Computed values

## SnHf8 in I4/mmm, No. 139, (1 1 0) surface plane, thickness t = 13.4 Å
HSE06 results
DOS within ~0.2 eV of E_F: 1.159 states/eV per atom